{"formula": "tetragonal perovskite lead(II) titanate", "case": "Re substituting for Pb (Re_Pb)", "xc": "DFT-HSE06", "remark": "this charge state isn't settled", "shortest Re–O bond length, q = +4 [Å]": 1.66, "off-centre displacement of the Re atom at charge +4 [Å]": 0.82, "shortest Re–O bond length, q = +2 [Å]": 1.94, "off-centre displacement of the Re atom at charge +2 [Å]": 0.63, "shortest Re–O bond length, q = 0 [Å]": 2.02, "off-centre displacement of the Re atom at charge 0 [Å]": 1.50}
{"formula": "ceria (CeO2)", "sg": "Fm-3m", "case": "Re on Ce's site", "xc": "DFT-r2SCAN", "remark": "this charge state isn't settled", "shortest Re–O bond length, q = +3 [Å]": 1.77, "off-centre displacement of the Re atom at charge +3 [Å]": 0.07, "shortest Re–O bond length, q = +2 [Å]": 1.83, "off-centre displacement of the Re atom at charge +2 [Å]": 0.20, "shortest Re–O bond length, q = +1 [Å]": 1.88, "off-centre displacement of the Re atom at charge +1 [Å]": 0.13}
{"formula": "Dy2O3", "sg": "Ia-3", "case": "Re on Dy's site, on the 8a site with 6 O neighbours at a mean 2.28 Å", "xc": "DFT-HSE06", "shortest Re–O bond length, q = +1 [Å]": 2.06, "off-centre displacement of the Re atom at charge +1 [Å]": 0.00, "shortest Re–O bond length, q = 0 [Å]": 2.15, "off-centre displacement of the Re atom at charge 0 [Å]": 0.00}
{"formula": "paratellurite (tellurium(IV) oxide)", "case": "Re substituting for Te (Re_Te)", "xc": "DFT-r2SCAN", "remark": "this charge state isn't settled", "shortest Re–O bond length, q = +3 [Å]": 1.72, "off-centre displacement of the Re atom at charge +3 [Å]": 0.12, "shortest Re–O bond length, q = +2 [Å]": 1.77, "off-centre displacement of the Re atom at charge +2 [Å]": 0.35, "shortest Re–O bond length, q = +1 [Å]": 1.78, "off-centre displacement of the Re atom at charge +1 [Å]": 0.35}